Computed values

Crystal & Symmetry & Case & Functional & Remark & Result \\
\hline
PtNi₃Si₈ & Cmmm, no. 65 & - & PBEsol & - & density of states within about 0.4 eV of the Fermi energy 0.297 states/eV per atom \\
Re₃P & I4̄2m, no. 121 & - & PBE & - & density of states within about 0.4 eV of the Fermi energy 0.601 states/eV per atom \\
W₃TaFe₈ & P3m1, no. 156 & - & PBE & doubtful & density of states within about 0.4 eV of the Fermi energy 1.163 states/eV per atom; spin polarisation near the Fermi level 7.34 %; highest spin magnetic moment among all atomic sites 1.373 μ_B \\
WMoP2I2 & Pmc21 & +2% uniaxial strain along [001], other dimensions held & LDA & - & density of states within about 0.4 eV of the Fermi energy 0.596 states/eV per atom \\